First-principles data

stack of two oppositely oriented MgI₂ monolayers halfway between the AbC AcB and AbC BaC arrangements, stacking written from the bottom layer up, anion sites capitalized
functional: LDA
remark: not checked against measurements
E_tot − E_tot(AbC AcB stacking): 14.48 meV per unit cell
vertical distance between the nearest atomic planes of adjacent layers: 3.525 Å

a bilayer of BiTeCl (Te-Bi-Cl from the bottom) in AbC CbA stacking, sites lettered from the bottom, anions in capitals
functional: HSE06-D3(BJ) on r²SCAN+rVV10 geometries
remark: not checked against measurements; sensitive to the layer spacing, which this method didn't relax
E_tot − E_tot(AbC AcB stacking): 133.04 meV per unit cell

antiparallel bilayer of MgCl2 on PtS2 with its upper layer shifted 1/6 of the cell's long diagonal from AbC CbA stacking, AbC AcB at 1/3, sites lettered bottom first, anions capitalized, common strained lattice
functional: r²SCAN+rVV10
remark: not checked against measurements
E_tot − E_tot(AbC AcB stacking): 35.47 meV per unit cell
vertical distance between the nearest atomic planes of adjacent layers: 3.481 Å
potential step (top vacuum minus bottom vacuum): 95.6 mV

ZrSe₂ monolayer capped by SnSSe (Se-Sn-S from the bottom), with the cap layer shifted 5/12 of the long in-plane cell diagonal from AbC CbA stacking, AbC AcB at 1/3, sites lettered bottom first, anions capitalized, common strained lattice
functional: r²SCAN+rVV10
remark: not checked against measurements
E_tot − E_tot(AbC AcB stacking): 10.89 meV per unit cell
vertical distance between the nearest atomic planes of adjacent layers: 3.187 Å
potential step (top vacuum minus bottom vacuum): -234.6 mV

PtSSe (S/Pt/Se, bottom to top) atop monolayer SnS₂, AbC BaC stacking, sites labeled bottom to top, uppercase for anions and lowercase for cations, strained to the same lattice parameter
functional: r²SCAN+rVV10
remark: not checked against measurements
E_tot − E_tot(AbC AcB stacking): -0.76 meV per unit cell
vertical distance between the nearest atomic planes of adjacent layers: 2.954 Å
potential step (top vacuum minus bottom vacuum): 529.7 mV
interlayer shear mode (SM) frequency for rigid layers: 18.5 cm⁻¹
rigid-layer breathing mode frequency: 28.6 cm⁻¹
interlayer charge transfer (electrons moved from the lower to the upper layer): 5.61 ×10¹² cm⁻²